compound & system & method & remark & E_f from the H-passivated site, q = 0 [eV] & E_f from the H-passivated site, q = -1 [eV] \\
\hline
Si dangling bond back-bonded to three O atoms near the Si(001)/SiO2 interface, model 4 & 3.3 Å into the amorphous SiO2 from interface 1, Fermi level at the VBM of Si, against H2 molecules & HSE & one site in one model; not checked against measurements & 1.97 & 4.06 \\